First-principles data

crystal & system & method & remark & ΔBE(Co 2p3/2) vs. the substrate peak [eV] \\
\hline
clean CoSi$_{2}$(111) with the surface stacking sequence Si/Co/Si & surface Co atom (bonded to 7 Si, and to Br of the adsorbate; 0.5 Å below the adsorbate-free surface's top heavy atom) beside reacted HBr (split into Br (on Co and Si) and H (on Co)), coverage 0.91 per nm² & RPBE ΔSCF on r2SCAN+rVV10 geometries & its lab check passed, but had no case like this; other products may be lower & -0.33 \\
adsorbate-free Co (0001) facet & surface Co atom (bonded to 9 Co, and to 2 C of the adsorbate; 0.2 Å above the adsorbate-free surface's top heavy atom) beside reacted EtI (split into C2H5 (on Co) and I (on Co)), coverage 1.19 per nm² & RPBE ΔSCF on r2SCAN+rVV10 geometries & its lab check passed, but had no case like this; other products may be lower; about the mean of a spin-split line & -0.12 \\